At the r²SCAN+rVV10 level, delta-PbRbI$_{3}$ shows a total magnetic moment per atom of 0.00 μB/atom.
At the DFT (r2SCAN) level, perovskite RhPrO$_{3}$ (remark: 4f levels left out) shows a calculated E$_{g}$ of 0.86 eV.
At the DFT-PBEsol level, the lanthanum scandium germanide LaScGe (I4/mmm) shows a volume per atom of 24.8 A^3/atom.
According to DFT (r2SCAN), ordered Mg$_{0.8}$Hg$_{0.2}$ (I4/m) has a crystal density of 4.63 g/cm³, a cohesive energy of 1.55 eV per atom and a N(E$_{F}$) of 0.35 per eV per atom.
At the RPA, on RPBE's structures level, the (001) surface plane of strontium tin phosphide SrSnP (P4/nmm) shows an adsorption energy of CO in the random phase approximation of -0.20 eV.
At the DFT (r2SCAN) level, ZrAsTe (Immm) shows a crystal density of 6.74 g/cm³, an energy above the lowest-energy combination of other phases of -6 meV per atom, a cohesive energy of 4.62 eV per atom and a N(E$_{F}$) of 0.12 per eV per atom.
At the the study of a defect (r²SCAN, against HSE06's band edges, with one trapped carrier's self-interaction removed) level, the point defect $\mathrm{Tl_{Pb}}$ in lead titanium oxide Pb$_{4}$TiO$_{6}$ (Cc) shows a defect formation energy at mid-gap under the most favorable growth conditions of 0.00 eV.
According to DFT (r2SCAN), the barium manganese phosphide BaMn$_{2}$P$_{2}$ (I4/mmm) has an elongation ratio of the Wulff shape of 1, a Wulff shape flatness of 1.45, a weighted surface energy of the Wulff shape of 0.75 J m⁻², a 5 nm particle formation energy of -0.913 eV per atom, an ECS sphericity of 0.87 and a {001} Wulff area fraction of 9 %.